Calculated properties

- La3PdN in Pnma: r²SCAN 450 nm reflectance 32 %, 550 nm reflectance 44 %, 633 nm reflectance 50 %, 650 nm reflectance 50 %
- Ca3SiO in Pnma: r²SCAN electron effective mass 0.15 m_0